First-principles data

With DFT (LDA), we obtain for TiGe<sub>3</sub>O<sub>8</sub> [P3m1] a calculated band-gap energy of 2.97 eV. Calculations on the (010) surface of GaB2N2As [Cm] (7.5 Å film) with DFT (LDA) yield an ionisation energy of 5.33 eV. With DFT-PBE, we obtain for a (0001) film of Al3Ni2 (about 10 Å thick) a near-Fermi-level density of states (DOS, window half-width ≈ 0.2 eV) of 0.252 states/eV per atom. With DFT-r2SCAN, we obtain for the (11-20) surface of InAlPAs [R3m] (8.2 Å film) an electron affinity (EA) of 4.00 eV. With DFT-PBEsol, we obtain for the (001) surface of pyrite-type RuS2 [Pa-3] (11.2 Å film) an ionisation energy of 5.08 eV. With DFT (LDA), we obtain for the (1 0 0) facet of O'3-NaNiO<sub>2</sub> [C2/m] (5.0 Å film) an electron affinity (EA) of 6.58 eV. With DFT-PBE, we obtain for the (10-11) facet of corundum-type In<sub>2</sub>O<sub>3</sub> [R-3c] (4.6 Å film) a surface energy σ of 1.03 J/m². With DFT-PBE, we obtain for neutral v<sub>C</sub> (next to 1 Si) in ordered SnSi<sub>1.5</sub>Ge<sub>1.5</sub>C [P1] (30-atom cell) a largest displacement magnitude among host-lattice atoms of 0.453 Å. Calculations on neutral v<sub>Cd</sub> in intermetallic Au<sub>3</sub>Cd [Pm-3m] (32-atom cell) with DFT-PBE (remark: doubtful) yield a near-Fermi-level density of states (DOS, window half-width ≈ 0.4 eV) of 0.338 states/eV per atom. Calculations on the (11-20) facet of ordered In<sub>0.5</sub>Ga<sub>0.25</sub>Al<sub>0.25</sub>N [R3m] (6.7 Å film) with SCAN (remark: doubtful: it includes the strain energy of another functional's geometry) yield a surface energy σ of 1.52 J/m². Calculations on the (0 1 0) facet of intermetallic TiNbAl<sub>4</sub> [Amm2] (3.9 Å film) with revPBE yield a near-Fermi-level density of states (DOS, window half-width ≈ 0.2 eV) of 0.953 states/eV per atom. Calculations on Ta<sub>Mo</sub> in ordered W<sub>0.5</sub>Mo<sub>0.5</sub>O<sub>3</sub> [P4mm] (1 in 4) with DFT-PBEsol yield a calculated widest gap in the density of states around E<sub>F</sub> of 0.532 eV and a calculated occupied-unoccupied gap of 0.000 eV. With DFT-PBEsol, we obtain for the (1 0 0) facet of Ga<sub>3</sub>P<sub>2</sub>As [I-4m2] (3.9 Å film) a calculated band-gap energy of 1.68 eV. Calculations on lanthanum iron aluminum oxide (La<sub>2</sub>FeAlO<sub>6</sub>) [R-3] with DFT-PBE (remark: not the ground state) yield a lowest q = 0 optical phonon frequency ν<sub>opt</sub> (minus sign if imaginary) of 16.34 1/cm. With vdW-DF2, we obtain for Ge<sub>C</sub> (site 2 of 2) in SnC<sub>3</sub>O<sub>8</sub> [C2] (1 in 6) (remark: doubtful: it includes the strain energy of another functional's geometry) an energy of substitution of -2.51 eV. With DFT-PBEsol, we obtain for the (11-20) facet of beryllium bismuth iodide (Be<sub>2</sub>BiI) [P3m1] (8.2 Å film) (remark: doubtful: the cells may differ in a second way, such as a distortion that only some of them made, so their differences needn't come from the stated change) an electron affinity (EA) of 3.76 eV. With DFT-PBE, we obtain for AuCuSn2 [P-3m1] a bulk modulus of 76 GPa. With DFT-PBEsol, we obtain for the (1 0 0) facet of Al<sub>3</sub>As<sub>2</sub>Bi [I-4m2] (8.3 Å film) an average distance from each atom to its closest neighbor of 2.493 Å, a height difference between the highest and lowest nuclei in the film of 6.942 Å and a shortest interatomic distance of 2.433 Å. With PET-OMAD-S (machine-learned potential), we obtain for antiperovskite Sr<sub>3</sub>NBi an atomic volume of 27.6 Å^3/atom. Calculations on the (1 0 1) facet of ordered Ba<sub>0.5</sub>Sr<sub>0.5</sub>Cl<sub>2</sub> [P4/mmm] (8.2 Å film) with DFT-PBEsol yield a surface energy σ of 0.19 J/m². Calculations on the (1 0 0) facet of ThOS [P4/nmm] (7.9 Å film) with DFT-HSE06 yield an ionisation energy of 5.56 eV. Calculations on yttrium aluminum nitride (YAl<sub>5</sub>N<sub>6</sub>) [C2/m] with DFT-PBE yield a m<sub>h</sub>* (harmonic average over directions) of 0.514 m_e. Calculations on a nanosheet of ordered In<sub>0.5</sub>Ga<sub>0.5</sub>Se [P6<sub>3</sub>mc] (1 layer) with HSE06@PBE yield a calculated min. direct gap of 2.420 eV. Calculations on lithium iron phosphide (LiFeP) [P4/nmm] with SCAN yield a near-Fermi-level density of states (DOS, window half-width ≈ 0.2 eV) of 0.471 states/eV per atom.